First-principles data

Al$_{6}$P$_{2}$AsSb$_{3}$ (No. 156) ((11-20) plane strained biaxially by -1.5%) was studied in LDA (remark: doubtful: the gap is so narrow that the bands may be crossed or inverted), where its calculated energy gap equals 0.08 eV.